Simulation summary

formula & symmetry & theory & density of states within about 0.4 eV of the Fermi energy [states/eV per atom] \\
\hline
ordered Zr0.5Ti0.5Nb2Si6 & P2 & DFT (r2SCAN) & 0.256 \\
NbIr2TiO8 & Cmmm & DFT (r2SCAN) & 0.276 \\